First-principles data

With ωB97M-V/SMD//B3LYP-D4, we obtain for the third transition state in the aqueous cleavage of the Si-O bond of SiF3-OSi(CH3)3 (a cluster model of a silylated oxide or low-k film) by H3PO4 (3 further explicit waters, etchant at 1 mol/L, associative path; at this point: H transfer) a Wiberg bond order between the central Si and the leaving O of 0.52, a partial charge on the central Si from IAO population analysis of 1.95 e and a net atomic charge of the leaving O from IAO population analysis of -0.92 e.
With ωB97M-V/SMD//B3LYP-D4, we obtain for the second transition state in the aqueous cleavage of the Si-O bond of Si(OH)F2-OSiH3 (a cluster model of SiO2) by OH⁻ with N(CH3)4⁺ (3 further explicit waters, etchant at 1 mol/L, its parts already together, associative path; at this point: Si-O breaks) a Wiberg bond order between the central Si and the leaving O of 0.14, a partial charge on the central Si from IAO population analysis of 2.01 e and a net atomic charge of the leaving O from IAO population analysis of -1.03 e.
With ωB97M-V/SMD//B3LYP-D4, we obtain for the first intermediate in the aqueous cleavage of the Si-O bond of Si(OH)3-OSi(OH)3 (a cluster model of SiO2) by HF2⁻ with NH4⁺ (3 further explicit waters, etchant at 1 mol/L, its parts already together, associative path; at this point: adduct) a Wiberg bond order between the central Si and the leaving O of 0.57, a partial charge on the central Si from IAO population analysis of 1.91 e, a net atomic charge of the leaving O from IAO population analysis of -1.05 e and a Wiberg bond index (WBI) for the new Si-F bond of 0.48.
Calculations on the first transition state in the aqueous cleavage of the Si-O bond of Si(OPO(OH)2)(OSiH3)2-OSiH3 (a cluster model of SiO2) by HF2⁻ (3 further explicit waters, etchant at 1 mol/L, associative path; at this point: Si-F forms and H transfer) with ωB97M-V/SMD//B3LYP-D4 yield a Wiberg bond order between the central Si and the leaving O of 0.74, a partial charge on the central Si from IAO population analysis of 1.90 e, a net atomic charge of the leaving O from IAO population analysis of -1.01 e and a Si-F Wiberg bond order (forming bond) of 0.18.
Calculations on the first intermediate in the aqueous cleavage of the Si-O bond of Si(OH)3-OAl(OH)2(H2O) (a cluster model of a silicate of Al) by water (helped by H3PO4) (3 further explicit waters, etchant at 1 mol/L, associative path; at this point: adduct) with ωB97M-V/SMD//B3LYP-D4 yield a Wiberg bond order between the central Si and the leaving O of 0.76, a partial charge on the central Si from IAO population analysis of 1.89 e and a net atomic charge of the leaving O from IAO population analysis of -1.07 e.
Calculations on the fourth transition state in the aqueous cleavage of the Si-O bond of Si(OSiH3)2(NH2)-OSiH3 (a cluster model of silicon oxynitride) by HF (3 further explicit waters, etchant at 1 mol/L, associative path; at this point: Si-O breaks) with ωB97M-V/SMD//B3LYP-D4 (remark: the vibrations don't confirm a saddle) yield a Wiberg bond order between the central Si and the leaving O of 0.07, a partial charge on the central Si from IAO population analysis of 1.89 e and a net atomic charge of the leaving O from IAO population analysis of -0.91 e.
Calculations on the SiO2 model cluster Si(OSiH3)F2-OSiH3 at the first transition state of its silicon–oxygen bond cleavage by HF in aqueous medium (4 further explicit waters, etchant at 1 mol/L, associative path; at this point: Si-F forms) with ωB97M-V/SMD//B3LYP-D4 yield a Wiberg bond order between the central Si and the leaving O of 0.75, a partial charge on the central Si from IAO population analysis of 2.02 e, a net atomic charge of the leaving O from IAO population analysis of -1.01 e and a Si-F Wiberg bond order (forming bond) of 0.17.
With ωB97M-V/SMD//B3LYP-D4, we obtain for the third transition state in the aqueous cleavage of the Si-O bond of Si(OH)3-OH by water (helped by H3PO4) (3 further explicit waters, etchant at 1 mol/L, associative path; at this point: Si-O breaks) a Wiberg bond order between the central Si and the leaving O of 0.24, a partial charge on the central Si from IAO population analysis of 1.90 e and a net atomic charge of the leaving O from IAO population analysis of -0.73 e.